| crystal | symmetry | functional | electronic DOS in a window of about ±0.2 eV centered on the Fermi energy [states/eV per atom] | spin polarization around the Fermi energy [%] | largest single-site spin moment (m_max) [μ_B] |
|---|---|---|---|---|---|
| BaFMnP | #129 | r2SCAN+rVV10 | 0.335 | -51.03 | 4.275 |